{"formula": "Ni2BiTe", "sg": "P-6m2", "xc": "r2SCAN meta-GGA", "volume-normalised absorption cross-section of a small spherical particle in water over 400–700 nm [μm²/μm³]": 19, "volume-normalised absorption cross-section of a small spherical particle in water over 700–1350 nm [μm²/μm³]": 4.2}
{"formula": "FeAgZn2", "sg": "R-3m", "xc": "r2SCAN meta-GGA", "volume-normalised absorption cross-section of a small spherical particle in water over 400–700 nm [μm²/μm³]": 17, "volume-normalised absorption cross-section of a small spherical particle in water over 700–1350 nm [μm²/μm³]": 3.2}
{"formula": "orthorhombic Ni2RhW", "sg": "#59", "xc": "r2SCAN meta-GGA", "volume-normalised absorption cross-section of a small spherical particle in water over 400–700 nm [μm²/μm³]": 7.0, "volume-normalised absorption cross-section of a small spherical particle in water over 700–1350 nm [μm²/μm³]": 2.7}
{"formula": "orthorhombic AuIn2Ni", "sg": "#44", "xc": "r2SCAN meta-GGA", "volume-normalised absorption cross-section of a small spherical particle in water over 400–700 nm [μm²/μm³]": 17, "volume-normalised absorption cross-section of a small spherical particle in water over 700–1350 nm [μm²/μm³]": 4.5}
{"formula": "Rh2HfIn", "sg": "P4/mmm", "xc": "r2SCAN meta-GGA", "volume-normalised absorption cross-section of a small spherical particle in water over 400–700 nm [μm²/μm³]": 14, "volume-normalised absorption cross-section of a small spherical particle in water over 700–1350 nm [μm²/μm³]": 5.8}
{"formula": "cubic CuHfTiZn", "sg": "#216", "xc": "r2SCAN meta-GGA", "volume-normalised absorption cross-section of a small spherical particle in water over 400–700 nm [μm²/μm³]": 16, "volume-normalised absorption cross-section of a small spherical particle in water over 700–1350 nm [μm²/μm³]": 5.9}
{"formula": "cubic Ga7Pd3", "sg": "#229", "xc": "r2SCAN meta-GGA", "volume-normalised absorption cross-section of a small spherical particle in water over 400–700 nm [μm²/μm³]": 12, "volume-normalised absorption cross-section of a small spherical particle in water over 700–1350 nm [μm²/μm³]": 3.8}
{"formula": "orthorhombic Ag3Al5", "sg": "#38", "xc": "r2SCAN meta-GGA", "volume-normalised absorption cross-section of a small spherical particle in water over 400–700 nm [μm²/μm³]": 8.6, "volume-normalised absorption cross-section of a small spherical particle in water over 700–1350 nm [μm²/μm³]": 1.8}